First-principles data

[r²SCAN+U] columbite-type nickel(II) metavanadate, at 300 K: frequency below which heat is carried in 100 nm grains (50%) = 98 cm-1, frequency below which heat is carried in 100 nm grains (90%) = 259 cm-1
[DFT-r2SCAN] RuCa3O6 (R-3, rhombohedral), at 300 K: frequency below which heat is carried in 100 nm grains (50%) = 78 cm-1, frequency below which heat is carried in 100 nm grains (90%) = 197 cm-1
[r²SCAN+U] NiSnO3 (R-3), at 600 K: frequency below which heat is carried in 100 nm grains (50%) = 90 cm-1, frequency below which heat is carried in 100 nm grains (90%) = 229 cm-1
[r²SCAN+rVV10] guanajuatite (bismuth triselenide), at 300 K: frequency below which heat is carried in 100 nm grains (50%) = 29 cm-1, frequency below which heat is carried in 100 nm grains (90%) = 98 cm-1
[DFT-r2SCAN] magnesium sulphide (R3m, rhombohedral), at 600 K: frequency below which heat is carried in 100 nm grains (50%) = 113 cm-1, frequency below which heat is carried in 100 nm grains (90%) = 205 cm-1
[r²SCAN+rVV10] Ba2YGaTe5 (Cmc21), at 300 K: frequency below which heat is carried in 100 nm grains (50%) = 38 cm-1, frequency below which heat is carried in 100 nm grains (90%) = 88 cm-1
[DFT-r2SCAN] CaP2S6 (C2/c, monoclinic), at 600 K: frequency below which heat is carried in 100 nm grains (50%) = 59 cm-1, frequency below which heat is carried in 100 nm grains (90%) = 461 cm-1
[DFT-r2SCAN] Hf2CuLaN4 (Cmcm, orthorhombic), at 600 K: frequency below which heat is carried in 100 nm grains (50%) = 90 cm-1, frequency below which heat is carried in 100 nm grains (90%) = 300 cm-1
[DFT-r2SCAN] CaAl2P2 (P63/mmc), at 600 K: frequency below which heat is carried in 100 nm grains (50%) = 132 cm-1, frequency below which heat is carried in 100 nm grains (90%) = 224 cm-1
[r²SCAN+rVV10] GaAgTeSe (I212121, orthorhombic), at 300 K: frequency below which heat is carried in 100 nm grains (50%) = 38 cm-1, frequency below which heat is carried in 100 nm grains (90%) = 98 cm-1
[DFT-r2SCAN] CaTiB2O6 (R-3, rhombohedral), at 300 K: frequency below which heat is carried in 100 nm grains (50%) = 120 cm-1, frequency below which heat is carried in 100 nm grains (90%) = 260 cm-1
[r²SCAN+rVV10] ZnBa2Se3 (Pnma, orthorhombic), at 300 K: frequency below which heat is carried in 100 nm grains (50%) = 43 cm-1, frequency below which heat is carried in 100 nm grains (90%) = 100 cm-1
[DFT-r2SCAN] Na2SrMg(PO4)2 (C2/c), at 300 K: frequency below which heat is carried in 100 nm grains (50%) = 86 cm-1, frequency below which heat is carried in 100 nm grains (90%) = 319 cm-1
[r²SCAN+rVV10] AlMg2AgSe4 (I-42m, tetragonal), at 300 K: frequency below which heat is carried in 100 nm grains (50%) = 55 cm-1, frequency below which heat is carried in 100 nm grains (90%) = 115 cm-1
[DFT-r2SCAN] Ti2ZnLa2O8 (P-4m2, tetragonal), at 300 K: frequency below which heat is carried in 100 nm grains (50%) = 95 cm-1, frequency below which heat is carried in 100 nm grains (90%) = 349 cm-1
[r²SCAN+U] silver iron oxide (C2/c, monoclinic), at 600 K: frequency below which heat is carried in 100 nm grains (50%) = 110 cm-1, frequency below which heat is carried in 100 nm grains (90%) = 275 cm-1
[r²SCAN+rVV10] Te2SeO7 (Pmn21, orthorhombic), at 300 K: frequency below which heat is carried in 100 nm grains (50%) = 45 cm-1, frequency below which heat is carried in 100 nm grains (90%) = 247 cm-1
[r²SCAN+U] VAlGaF6 (P312, trigonal), at 300 K: frequency below which heat is carried in 100 nm grains (50%) = 101 cm-1, frequency below which heat is carried in 100 nm grains (90%) = 292 cm-1
[r²SCAN+rVV10] Bi4PbTe7 (P-3m1, trigonal), at 300 K: frequency below which heat is carried in 100 nm grains (50%) = 32 cm-1, frequency below which heat is carried in 100 nm grains (90%) = 93 cm-1
[DFT-r2SCAN] Al3CuAs2Se2 (P-4m2, tetragonal), at 600 K: frequency below which heat is carried in 100 nm grains (50%) = 79 cm-1, frequency below which heat is carried in 100 nm grains (90%) = 140 cm-1
[DFT-r2SCAN] CuErBaS3 (Cmcm, orthorhombic), at 300 K: frequency below which heat is carried in 100 nm grains (50%) = 68 cm-1, frequency below which heat is carried in 100 nm grains (90%) = 120 cm-1
[r²SCAN+U] double perovskite strontium nickel molybdate (I4/m, tetragonal), at 300 K: frequency below which heat is carried in 100 nm grains (50%) = 110 cm-1, frequency below which heat is carried in 100 nm grains (90%) = 305 cm-1
[r²SCAN+U] lanthanum cobalt manganese oxide (R-3, rhombohedral), at 600 K: frequency below which heat is carried in 100 nm grains (50%) = 117 cm-1, frequency below which heat is carried in 100 nm grains (90%) = 484 cm-1
[r²SCAN+U] Ti2NiMgO6 (R3, rhombohedral), at 300 K: frequency below which heat is carried in 100 nm grains (50%) = 111 cm-1, frequency below which heat is carried in 100 nm grains (90%) = 263 cm-1